First-principles data

- B₂NP [P3m1, trigonal]: DFT-PBEsol (remark: without LO-TO splitting) ω_max(Γ) 976 cm-1
- CdFe2SiP [I4mm]: MACE-MPA-0 (machine-learned potential) (remark: without LO-TO splitting) ω_max(Γ) 362 cm-1
- HfSnS3Se [Pm]: rVV10 (remark: without LO-TO splitting) ω_max(Γ) 308 cm-1
- Ag₃Zr₂ [P4/nmm, tetragonal]: MACE-MPA-0 (machine-learned potential) (remark: without LO-TO splitting) ω_max(Γ) 188 cm-1